- FrK2O8P2Sc (space group P-3m1, trigonal): DFT-r2SCAN shortest P–O bond length 1.51 angstrom, shortest Sc–O bond length 2.10 angstrom, shortest K–O bond length 2.78 angstrom, shortest Fr–O bond length 3.27 angstrom
- Mg2Zr4Ti (space group Cmmm): DFT-r2SCAN shortest Zr–Ti bond length 3.06 angstrom, closest Mg–Mg contact distance 3.10 angstrom, closest Zr–Zr contact distance 3.10 angstrom
- C9H14Br5Cu2N (space group P-1, triclinic): r2SCAN+rVV10 shortest H–C bond length 1.08 angstrom, closest C–C contact distance 1.39 angstrom, shortest N–C bond length 1.50 angstrom, shortest Cu–Br bond length 2.37 angstrom
- C12H11N3O2 (space group P-1): r2SCAN+rVV10 shortest H–N bond length 1.04 angstrom, shortest C–H bond length 1.08 angstrom, shortest C–O bond length 1.24 angstrom, shortest C–N bond length 1.29 angstrom, closest C–C contact distance 1.38 angstrom
- RbAgZnSe2 (space group Cmme): r2SCAN+rVV10 shortest Ag–Se bond length 2.48 angstrom, shortest Zn–Se bond length 2.49 angstrom, shortest Rb–Se bond length 3.56 angstrom
- RbAuTe (space group Pmma): r2SCAN+rVV10 shortest Au–Te bond length 2.62 angstrom, shortest Rb–Au bond length 3.59 angstrom
- C14H15BrN2O2 (space group C2, monoclinic): r2SCAN+rVV10 shortest H–N bond length 1.03 angstrom, shortest C–H bond length 1.08 angstrom, shortest C–O bond length 1.22 angstrom, closest C–C contact distance 1.35 angstrom, shortest C–N bond length 1.35 angstrom, shortest C–Br bond length 1.88 angstrom
- AlC2KO6 (space group R-3, rhombohedral): DFT-r2SCAN shortest C–O bond length 1.28 angstrom, shortest Al–O bond length 1.90 angstrom, shortest K–O bond length 2.71 angstrom
- AgBZr (space group Cmcm, orthorhombic): DFT-r2SCAN closest B–B contact distance 1.80 angstrom, shortest Zr–B bond length 2.50 angstrom, shortest Ag–B bond length 2.66 angstrom
- FeO6PbPu (space group P-31c, trigonal): r2SCAN+U shortest Pu–O bond length 2.01 angstrom, shortest Fe–O bond length 2.03 angstrom, shortest Pb–O bond length 2.53 angstrom
- I2S2Ta (space group P-1, triclinic): r2SCAN+rVV10 closest S–S contact distance 2.03 angstrom, shortest Ta–S bond length 2.48 angstrom, shortest Ta–I bond length 2.96 angstrom
- Po3Tl2 (space group C2/c, monoclinic): r2SCAN+rVV10 closest Po–Po contact distance 3.06 angstrom, shortest Tl–Po bond length 3.49 angstrom